DFT results

θ-Al2O3 (space group C2/m), F migration by the interstitial mechanism, path: the lowest for long-range travel along one line, charge -1 | r2SCAN (remark: not checked against measurements) | migration barrier at a hydrostatic volumetric strain of -1.5%: 0.599 eV | migration barrier at a hydrostatic volumetric strain of +1.5%: 0.699 eV | hopping barrier for (001) biaxial strain of -2%: 0.588 eV | hopping barrier for (001) biaxial strain of +2%: 0.752 eV | activation energy for migration with uniaxial stress along [100] giving -1% strain: 0.538 eV | activation energy for migration with uniaxial stress along [100] giving +1% strain: 0.760 eV
gallium nitride, Ni<sub>i</sub> diffusion, path: the lowest for long-range travel within one plane, charge +2 | r2SCAN (remark: a rival form or path lies close; the supercell may bias an open shell's anisotropy; not checked against measurements) | migration barrier at a hydrostatic volumetric strain of -1.5%: 1.688 eV | migration barrier at a hydrostatic volumetric strain of +1.5%: 1.419 eV | hopping barrier for (001) biaxial strain of +2%: 1.376 eV | migration energy at -1% strain under uniaxial stress along [100], most favorable orientation: 1.542 eV | migration energy at +1% strain under uniaxial stress along [100], most favorable orientation: 1.514 eV
Cu (space group Fm-3m), W migration by the vacancy mechanism, path: the lowest for long-range travel, on Cu's site, paired with a vacancy of Cu | PBEsol (remark: a rival form or path lies close; this method missed its lab check) | migration barrier at a hydrostatic volumetric strain of -1.5%: 1.129 eV | migration barrier at a hydrostatic volumetric strain of +1.5%: 1.164 eV | diffusion barrier with -2% equibiaxial strain applied in the (111) plane (most favourable orientation): 1.040 eV | diffusion barrier with +2% equibiaxial strain applied in the (111) plane (most favourable orientation): 1.089 eV | migration energy at -1% strain under uniaxial stress along [100], most favorable orientation: 1.101 eV | migration energy at +1% strain under uniaxial stress along [100], most favorable orientation: 1.069 eV
θ-tantalum nitride, H<sub>i</sub> diffusion, path: the lowest for long-range travel along one line | PBEsol (remark: a doubtful electronic state; not checked against measurements) | migration barrier at a hydrostatic volumetric strain of -1.5%: 1.524 eV | migration barrier at a hydrostatic volumetric strain of +1.5%: 1.548 eV | hopping barrier for (001) biaxial strain of -2%: 1.319 eV | hopping barrier for (001) biaxial strain of +2%: 1.706 eV | migration energy at -1% strain under uniaxial stress along [100], most favorable orientation: 1.486 eV | migration energy at +1% strain under uniaxial stress along [100], most favorable orientation: 1.537 eV